## CoSi2 in Fm-3m, #225, migration of the B interstitial, in its equilibrium configuration B kicks out a host Co atom and occupies its site
PBEsol on rescaled r2SCAN geometries results
remark: not checked against measurements; the lowest interstitial has a host atom off its site, which may take a high barrier to reach; in the undisturbed crystal it would dissolve less, bind to vacancies much more strongly and perhaps move faster; reaching this path from the most stable site may cost more
migration barrier for diffusion in three dimensions (without zero-point energy): 2.42 eV
migration barrier for diffusion in three dimensions (with zero-point energy from r2SCAN): 2.43 eV

## the reaction Mo(C6H6)2(g) + 2 SiH2I2(g) → MoSi2(s) + C6H6(g) + 3 C2H2(g) + 4 HI(g)
r2SCAN+rVV10//rev-vdW-DF2 results
remark: this method missed its lab check, putting depositions too far uphill
electronic reaction energy: 6.97 eV
reaction free energy with each gas at 1 bar (200 °C): 3.00 eV
reaction free energy with each gas at 1 bar (300 °C): 2.26 eV
reaction free energy with each gas at 1 bar (400 °C): 1.52 eV

## amorphous HfO2 with 6.7 OH/nm², band of the bend of OH bonded to two Hf (mixed with the antisymmetric Hf-O stretch of O bonded to two Hf; the 4th highest in wavenumber of 6 such; 5 modes per cell) at the reacting site before the step O-H* + O-HfCl3* → (O)2HfCl2* + HCl (earlier: HfCl4 binds at O-H and loses Cl as HCl), 1.2 nm² surface cell
r2SCAN+rVV10 results
remark: such values missed their lab check in r2SCAN+rVV10; one small patch, and a learned potential made the glass
harmonic wavenumber (intensity-weighted mean): 804 cm-1
harmonic wavenumber with D in place of H: 662 cm-1

## ordered PbZr0.5Ti0.5O3 in R3m, #160, interstitial Pt (Pt_i)
G₀W₀@r2SCAN + r2SCAN relaxation energies results
remark: a lower state may be missing; spin-orbit coupling matters here, and is left out; less sure for a partly filled d or f shell; a charge may not be stable; the host's gap is unsure; not converged with the cell's size; not checked against measurements
transition level above valence band (+4/+3): 1.16 eV
transition level above valence band (+3/+2): 1.07 eV

## α-Al2O3, interstitial Pt (Pt_i), spin-polarized, total moment 1 μB at charge state +3 and 0 μB at charge state +2
hybrid DFT (HSE06) results
remark: the same atoms are lower as another defect; such energies were too low in their lab check
vertical emission energy if radiative (electron capture at charge +3): 3.71 eV
vertical photoionization energy (electron release from charge +2): 6.92 eV
vertical emission energy if radiative (hole capture at charge +2): 1.19 eV
vertical photoionization energy (hole release from charge +3): 4.41 eV

## (100)-(2×1) Si0.5Ge0.5 with one H on each dimer atom, etch step F2(g) → 2 F (together on the site's own Si), with the surface's Ge-Si and Si-H parted, and Ge-H formed (the first reaction of F2 near the Si-Ge dimer bond of (*Ge)2(*GeH)SiH), near the site: one Ge atom starts bonded to H at 1.54, Si at 2.40, Si at 2.41, Si at 2.44 Å, 1.22 nm² cell
r2SCAN+rVV10 results
remark: one random arrangement of the alloy; other bonds change too
zero-point correction to the reaction energy (from the separated reactants to the product): 0.06 eV

## Ta4N5 in I4/m, #87, interstitial H (H_i), at 1 bar H2, assuming no compound formation
PBEsol on rescaled r2SCAN geometries results
remark: not checked against measurements
log10 of the solubility in H atoms per host atom (100 °C): -20.4
log10 of the solubility in H atoms per host atom (400 °C): -13.0
log10 of the solubility in H atoms per host atom (800 °C): -9.6

## amorphous In-Ga oxide (In:Ga = 1:5), O atom (bonded to 3 Ga; 3.85 Å from the defect) at an O vacancy (charge +2; the missing O was bonded to 3 Ga; nearest metals Ga at 1.9 Å, Ga at 1.9 Å, Ga at 2.0 Å, Ga at 3.5 Å and Ga at 3.6 Å)
DFT (r2SCAN) results
remark: not checked against measurements; a learned potential made the glass; without the cell's charged background, about 0.2 eV higher per unit of positive charge; with the core hole its sign may differ
initial-state O 1s binding-energy shift (relative to its element's mean in the defect-free film): 0.22 eV
initial-state O 1s binding-energy shift (relative to the same atom without the defect): 0.31 eV

## amorphous Ga2O3, Ga atom (bonded to 4 O at 1.79 to 1.93 Å) (the higher in coupling of 2 such), defect-free, quenched sample 6
LAK on r2SCAN geometries results
remark: such values missed their lab check; a learned potential made the glass
quadrupole coupling C_Q of ⁷¹Ga: 21.1 MHz

## HfSiO4 (amorphous), reaction Si-O + H2S → Si-SH + H-O of one molecule with one Si-O bond, local environment of one typical 1.66 Å bond: 4 O around the attacked Si, 1 Si and 2 Hf around the leaving O, whose remaining bonds make 100° and 101° with that bond
transition-state theory on r2SCAN+rVV10 results
remark: not checked against measurements; a learned potential made the glass; leaves out any barrier to the bond's final parting; a higher saddle may lie on the way; no tunnelling or back reaction
log10 of the prefactor in s⁻¹ (including the zero-point term, 25 °C): 13.4
log10 of the prefactor in s⁻¹ (including the zero-point term, 400 °C): 12.8
log10 of the prefactor in s⁻¹ (including the zero-point term, 900 °C): 12.7

## Na/B co-substituted wurtzite ZnO with cation-site fractions of 25% Na and 25% B, no applied stress, one SQS realization with cell contents Zn24Na12B12O48, uniformly poled (one domain)
r2SCAN+rVV10 results
remark: this method missed its lab check; uncertain, as one strain is very soft
piezoelectric constant d33: 19.6 pm/V
piezoelectric constant d31: -7.8 pm/V
piezoelectric constant d15: -14.3 pm/V

## B on Ta's site in amorphous Ni50Ta50, mean over sites
PBEsol on r2SCAN geometries results
remark: not checked against measurements; a learned potential made the glass; some hops differ from the host atom's; only 1 site gave a value; sites were chosen for an easy hop of the host's atom
binding energy to a neighbouring Ta vacancy (positive if they attract): -0.28 eV